First-principles data

compound & case & method & remark & ZPVE correction to the activation barrier from the adsorbed state [eV] & ZPVE correction to the saddle-point energy relative to isolated reactants [eV] & zero-point correction to the adsorption energy before reaction [eV] & ΔE_ZPE for the reaction, from isolated reactants to product [eV] \\
\hline
(2×1) Si(100) with Cl on every dimer atom, one each & etch step (*Si)2GeCl2 + HCl(g) → (*Si)GeCl3 + *SiH (HCl breaking the Ge-Si back bond; once the site has reacted with 1 Cl2; Ge in place of the reacting Si atom), 1.18 nm² surface cell & r2SCAN+rVV10 & includes the strain of a crowded layer & -0.05 & -0.03 & 0.02 & 0.07 \\